Simulation summary

rock salt lutetium monotelluride; PET-MAD-S 1.6 (machine-learned potential) (remark: without LO-TO splitting); highest Γ-point phonon frequency 141 cm⁻¹
silicon dioxide in Fd$\bar{3}$m, cubic, ε$_{biax}$ = -1% in the (111) plane; PET-OMAD-S+D3(BJ) (machine-learned potential); strain energy per atom 2.915 meV/atom; mean in-plane stress σ$_∥$ (positive = tensile) -2.760 GPa